{"formula": "orthorhombic Cs3NbS2Se2", "sg": "Fmm2, No. 42", "xc": "Boltzmann transport at a constant relaxation time (r²SCAN's bands fitted to HSE06's, with spin-orbit coupling)", "maximum n-type power factor at 600 K (τ = 10 fs) [μW/(cm K²)]": 17.7, "doping-optimised n-type power factor along the most favourable axis at 600 K for a 10 fs scattering time [μW/(cm K²)]": 21.1, "peak thermoelectric power factor (PF) for holes at 600 K with a constant relaxation time of 10 fs [μW/(cm K²)]": 4.5, "best-axis power factor S²σ at optimal hole doping at 600 K for a relaxation time of 10 fs [μW/(cm K²)]": 5.3, "m*_cond (n-type, n = 10²¹ cm⁻³, T = 600 K) [mₑ]": 1.59, "S (n-type, 10²¹ cm⁻³, 600 K, constant τ) [μV/K]": -95}
{"formula": "Li2ThP2", "sg": "P-3m1", "case": "temperature: 600, doping: 21", "xc": "a relaxation time of 10 fs in r²SCAN with spin-orbit coupling", "maximum n-type power factor at 600 K (τ = 10 fs) [μW/(cm K²)]": 48.7, "peak thermoelectric power factor (PF) for holes at 600 K with a constant relaxation time of 10 fs [μW/(cm K²)]": 80.4}
{"formula": "Li2MgH4", "sg": "Pbam", "xc": "Boltzmann transport at a constant relaxation time (r²SCAN's bands fitted to HSE06's, with spin-orbit coupling)", "maximum n-type power factor at 600 K (τ = 10 fs) [μW/(cm K²)]": 16.2, "doping-optimised n-type power factor along the most favourable axis at 600 K for a 10 fs scattering time [μW/(cm K²)]": 21.4, "peak thermoelectric power factor (PF) for holes at 600 K with a constant relaxation time of 10 fs [μW/(cm K²)]": 50.9, "best-axis power factor S²σ at optimal hole doping at 600 K for a relaxation time of 10 fs [μW/(cm K²)]": 82.5, "m*_cond (n-type, n = 10²¹ cm⁻³, T = 600 K) [mₑ]": 0.60, "S (n-type, 10²¹ cm⁻³, 600 K, constant τ) [μV/K]": -62}
{"formula": "trigonal cuprous chloride", "sg": "P-3m1, No. 164", "case": "temperature: 600, doping: 21", "xc": "a relaxation time of 10 fs in r²SCAN with spin-orbit coupling", "maximum n-type power factor at 600 K (τ = 10 fs) [μW/(cm K²)]": 7.1, "peak thermoelectric power factor (PF) for holes at 600 K with a constant relaxation time of 10 fs [μW/(cm K²)]": 16.3}